Simulation summary

carbon in-diffusion at the Si/Ti-terminated C54-TiSi₂(131) surface, a < b < c convention, 1.4 C nm⁻², incorporation from the most stable surface site into the most stable subsurface site at depth ≤ 2.15 Å by rev-vdW-DF2 (remark: not checked against measurements; the highest saddle may be that of a move along the surface; rough, as the saddle is mainly a motion of other atoms; the saddle leads to a state with a displaced host atom) → barrier zero-point correction ΔZPE -0.02 eV, prefactor of the rate constant at 300 °C 5.7e+12 s⁻¹